First-principles data

the gas-phase dissociative electron attachment e⁻ + Mg(NMe2)(OH) → Mg(NMe2) + OH⁻ was studied in B2GP-PLYP-D3(BJ)//ωB97X-D3(BJ) (remark: not checked against measurements), where its thermodynamic energy threshold E_thr at 0 K equals 2.89 eV.

Within B2GP-PLYP-D3(BJ)//ωB97X-D3(BJ), the gas-phase dissociative electron attachment e⁻ + Pd(allyl)(NH2) → Pd(allyl)⁻ (rearranged) + NH2 (remark: not checked against measurements) is found to have a thermodynamic energy threshold E_thr at 0 K of 1.99 eV.

the gas-phase dissociative ionization e⁻ + ZrFCl3 → ZrFCl2 + Cl⁺ + 2 e⁻ was studied in B2GP-PLYP-D3(BJ)//ωB97X-D3(BJ) (remark: not checked against measurements), where its thermodynamic energy threshold E_thr at 0 K equals 17.86 eV.

Within r2SCAN-D4//ωB97X-D3(BJ), the electron-impact fragmentation of PO2Br gas into the cation POBr⁺ and the atomic anion O⁻ (remark: not checked against measurements) is found to have a thermodynamic energy threshold E_thr at 0 K of 14.01 eV.